DFT results

At the GGA-PBEsol level, Ni at the Σ19 (331) symmetric tilt boundary about the [1-10] axis in fcc Cu (one solute per 1.11 nm² of boundary area) (remark: only its sign in r2SCAN was checked against measurements) shows a Rice-Wang ΔW_sep per solute, most favorable free-surface site on either side of the fracture (< 0 embrittling) of 0.08 eV.